Simulation summary

Q: What does r2SCAN give for a (10-10)-oriented surface of hexagonal LiPt (P-6m2)?
A: The surface energy is 1.4 J/m2.

Task: estimate the r2SCAN+rVV10 result for a (10-10)-oriented surface of aluminium nitride.
Answer: surface energy 2.6 J/m2

Q: What does r2SCAN+rVV10 give for a (110)-oriented surface of tetragonal zinc carbodiimide (I-42d)?
A: The surface energy is 0.5 J/m2.

Task: estimate the r2SCAN result for the (100) surface of K2NiP (Cmcm).
Answer: surface energy 0.3 J/m2